Calculated properties

Task: estimate the LDA+U result for Co2PdSiO4 (Fmm2) (-3% biaxial strain in the (001) plane).
Answer: magnetic moment 0.75 μ_B/atom

Task: estimate the r²SCAN+rVV10 result for tetragonal Co2IrNi3Ga2 (P-4m2) ((001) biaxial strain, ε = +1.5%).
Answer: magnetic moment 0.60 μ_B/atom

Q: What does PBEsol+SOC give for tetragonal Co2NiGe (P4/mmm)?
A: The magnetic moment is 0.52 μ_B/atom.

Task: estimate the r²SCAN+SOC result for LaMnPtGe2 (I-4m2).
Answer: magnetic moment 0.00 μ_B/atom